Computed values

Crystal & Symmetry & Functional & Remark & Energy of mixing ΔE_mix (reference states: GeSi3O8 and GeSn3O8, both in space group Immm) [meV atom⁻¹] \\
\hline
GeSn2SiO8 & Imm2, No. 44 & MACE-MPA-0 (machine-learned potential) & doubtful: the cell and its end members may not have kept one structure & 61.00 \\